DFT results

Crystal, Symmetry, System, Method, Result
Ce₂Ge₂In, P4/mbm, -, PBEsol, D(E) averaged from about 0.4 eV below to about 0.4 eV above EF 3.291 states/eV per atom; electron spin polarization in an energy window around EF 47.15 %; G_Hill 44.81 GPa; VRH-averaged elastic modulus E 111.4 GPa; elastic constant C11 103.8 GPa; elastic constant C12 43.15 GPa
BrF₂HgRb, P2₁/m, "(110) surface, 3.9 Å thick", HSE06, calculated Eg 4.48 eV
Ni₃TiZn₂, P3̄m1, "(101̄0) surface, 7.1 Å thick", LDA, D(E) averaged from about 0.2 eV below to about 0.2 eV above EF 0.758 states/eV per atom
ordered Cd₀.₈Zn₀.₂S, Imm2, "(010) surface, 10.2 Å thick", PET-OMat-S (machine-learned potential), surface energy γ 0.37 J/m2